DFT results

r2SCAN gives C-for-Si substitution at the fluorite NiSi2 Σ3 (111)[1-10] STGB (replacing Si at the most compressed boundary site, coverage of one solute atom per 0.88 nm²) (remark: not checked against measurements; the solute relaxes over 1 Å off that site) a segregation energy from a substitutional site in bulk NiSi2 (negative if bound) of 0.12 eV.

B3LYP-D4/C-PCM gives the second transition state in the aqueous cleavage of the Si-Ge bond of Si(GeH3)(OH)2-GeH3 (a cluster model of SiGe) by water (helped by F⁻) (3 further explicit waters, etchant at 1 mol/L, direct path with no adduct; at this point: H transfer) a Si-Ge distance (bond to the leaving group) of 4.421 Å and a magnitude of the imaginary frequency of 932 cm-1.

r2SCAN+rVV10 predicts that the band of the symmetric N-C stretch of CH3 bonded to N (mixed with the rock of CH3 bonded to N; one mode per cell) at the reacting site after the step Ge-H* + SiMe3(NMe2) → Ge-NMe2* + SiHMe3 on Ge(100)-(2×1), with one H on each dimer atom (1.3 nm² cell) (remark: not checked against measurements; this method's intensities are noisy on Si and Ge, and weak ones by twofold or more; the product may have lower forms) has an infrared intensity (per cell, field normal to the surface) of 18 km/mol.

HSE06-D3(BJ)//r2SCAN+rVV10 gives the reaction O-H* + SiH2(NEt2)2 → O-SiH(NEt2)2* + H2 (first ligand exchange) on a-SiO2 at a surface coverage of 4.1 OH/nm² (periodic cell with a 1.45 nm² cross section) (remark: one patch of a glass that a learned potential made) a lowest unoccupied level of the slab (after the step, with any gaseous product gone, relative to vacuum) of -1.28 eV.

r2SCAN predicts that an O atom (bonded to 3 In and 1 Ga; 3.22 Å from the defect) at interstitial H (charge -1; as a hydroxyl; nearest metals In at 2.3 Å, Zn at 2.4 Å, In at 2.6 Å, In at 2.7 Å and In at 3.4 Å) in amorphous mixed oxide of indium, gallium and zinc in the atomic proportions 4:1:1 (remark: such values missed their lab check; a learned potential made the glass; it may ionize in a larger cell; metals trap two of the electrons, and in HSE06 such forms are almost never as stable as charge +1; includes a lasting rearrangement of the glass) has a quadrupole coupling C_Q of ¹⁷O of 3.25 MHz and a field-gradient asymmetry η of 0.57.

rev-vdW-DF2 on r2SCAN+rVV10 geometries gives 1T-HfS2 monolayer, free-standing, with adjacent upper-face and lower-face S vacancies at minimum separation and one V atom (remark: not checked against measurements) a barrier to pass through the sheet from where it lands of 1.50 eV.

r2SCAN+rVV10 predicts that Hf0.5Zr0.5O2 with the tetragonal P42/nmc structure (in-plane cell vectors of the polar phase's (011) plane scaled by 0% biaxial strain, own orientation of lowest energy, one special quasi-random Hf16Zr16O64 cell) has a mean Bader charge of Hf of 2.74 e, a mean Bader charge of Zr of 2.70 e and a mean Bader charge of O of -1.36 e.

one-shot HSE06 on r2SCAN+rVV10 orbitals and geometries predicts that a free-standing (110) slab of monoclinic (P21/c) Hf0.5Zr0.5O2 with 8 cation layers (alternating Hf and Zr planes, +3% biaxial strain, clean surfaces) (remark: not checked against measurements) has a surface energy (mean of both faces, relative to the equally strained crystal) of 1.36 J/m², an energy relative to the bulk monoclinic (P21/c) phase without strain of 489.6 meV per cation and an energy of the equally strained crystal that it was cut from relative to the bulk monoclinic (P21/c) phase without strain of 59.9 meV per cation.

ωB97M-V/SMD//B3LYP-D4 gives the aqueous reaction SiH2F(SiH3) + H2O → SiH2F(OH) + SiH4 (undissociated molecules at 1 mol/L in pure water, no explicit solvent) (remark: checked against only a few measurements) a Gibbs energy of reaction at 25 °C of -121.2 kJ/mol and an electronic energy of reaction of -107.8 kJ/mol.

r2SCAN predicts that S on O's site in bixbyite In2O3 (Ia-3) (charge 0) (remark: such values missed their lab check) has an initial-state O 1s binding-energy shift from the perfect crystal (one atom 3.4 Å from the defect's centre, the lower in value of 2 sorts there) of -0.03 eV, an initial-state O 1s binding-energy shift from the perfect crystal (one atom 3.4 Å from the defect's centre, the higher in value of 2 sorts there) of 0.05 eV, an initial-state O 1s binding-energy shift from the perfect crystal (mean over 2 atoms 3.6 Å from the defect's centre) of 0.05 eV, an initial-state O 1s binding-energy shift from the perfect crystal (one atom 4.3 Å from the defect's centre) of 0.21 eV, an initial-state O 1s binding-energy shift from the perfect crystal (one atom 4.4 Å from the defect's centre) of 0.18 eV and an initial-state O 1s binding-energy shift from the perfect crystal (one atom 4.5 Å from the defect's centre) of 0.20 eV.

r2SCAN+rVV10 predicts that MeSH adsorbed on diamond(100)-(2×1), with one H on each dimer atom (undissociated, 0.99 molecules/nm²) (remark: not checked against measurements) has an adsorption energy (negative if bound) of -0.25 eV.

HSE06 predicts that β-Ga2O3 (C2/m) (threefold (two tetrahedral Ga neighbors) O site) has an on-site force constant of O (softest direction) of 5.7 eV/Å², an on-site force constant of O (intermediate direction) of 21.9 eV/Å² and an on-site force constant of O (stiffest direction) of 26.0 eV/Å².

optB88-vdW//rev-vdW-DF2 gives the reaction Al(acac)* → Al* + acac* on Al/Ir-terminated IrAl(110) (acac: acetylacetonate) (remark: this method puts whole depositions too far uphill) a reaction energy (each species adsorbed separately) of 1.55 eV.

r2SCAN+rVV10 gives C on B's site in free-standing monolayer h-BN (remark: a lower bound, as the guest's own compounds aren't counted; not checked against measurements) a formation energy when neutral (B-rich, with C from graphite) of 4.47 eV and a formation energy when neutral (N-rich, with C from graphite) of 1.78 eV.

transition-state theory on HSE06-D3(BJ)//r2SCAN+rVV10 predicts that the reaction H2(g) + Cl* → H* + HCl(g) (exchange with a surface group; the two bonds swap partners) at a surface Si atom on otherwise H-terminated 4H-SiC(0001) (neighbouring Si capped by H, 0.98 nm² simulation cell) (remark: not checked against measurements) has a log10 of the rate of crossing the barrier in s⁻¹ (from the gas at 1 Torr, per free site, 1100 °C) of -5.2, a log10 of the rate of crossing the barrier in s⁻¹ (from the gas at 1 Torr, per free site, 1350 °C) of -3.7 and a log10 of the rate of crossing the barrier in s⁻¹ (from the gas at 1 Torr, per free site, 1600 °C) of -2.6.

DD-PBE0 on HSE06 geometries predicts that B substituting for Al adjacent to an Al vacancy in wurtzite aluminium nitride (P63mc, #186) (charge -2, spin 1/2, about C1 symmetry, nucleus: Al with 4 N at 1.87 to 1.92 Å, 4.29 Å from the atom with the most spin) (remark: the isotropic part lacks core polarization) has an isotropic ²⁷Al hyperfine coupling a of 15.7 MHz and an axial ²⁷Al hyperfine coupling b (A∥ = a + 2b) of 2.55 MHz.